First-principles data

LaRhC2 in P41, neutral Rh interstitial, 32-atom cell
functional: HSE06
computed energy gap between occupied and unoccupied states: 0.000 eV

Y<sub>3</sub>ScIr<sub>4</sub> intermetallic in P4/mmm, tetragonal, (1 1 0) face, 4.6 Å thick film
functional: r2SCAN
remark: doubtful
DOS near E<sub>F</sub> (about ±0.2 eV): 0.470 states/eV per atom